We ran DFT-r2SCAN on Zr<sub>2</sub>NbIr (P4/mmm) and found that its field gradient Vzz (Ir) is 27.5 ×10²¹ V/m², its field gradient's asymmetry (Ir) is 0.00, its quadrupole coupling size (Ir) is 543 MHz and its highest NQR line (Ir) is 271 MHz.

When Cs<sub>6</sub>AuH<sub>3</sub>Br<sub>2</sub> (C2/m) is calculated with r2SCAN+rVV10, the field gradient Vzz (Au) is 2.68 ×10²¹ V/m², the field gradient's asymmetry (Au) is 0.02, the quadrupole coupling size (Au) is 35.5 MHz and the highest NQR line (Au) is 17.7 MHz.